| compound | functional | remark | total dielectric constant (electronic + ionic) |
|---|---|---|---|
| glassy Al₀.₇₃Ta₀.₂₇O₁.₇₇ | DFT-r2SCAN | a learned potential made the glass | 11.0 |
| glassy Al₀.₈₂La₀.₁Y₀.₀₈Ox | DFT-r2SCAN | a learned potential made the glass | 11.2 |